Calculated properties

Task: estimate the r2SCAN+rVV10 result for the reaction CCTBA → CO* + C11H10Co2O5* (dissociative adsorption) on bare Ta(110) (1.23 nm² cell).
Answer: TS bond length of the Co–C bond that is cleaved 2.84 Å and lower bound on the TS imaginary frequency 54 1/cm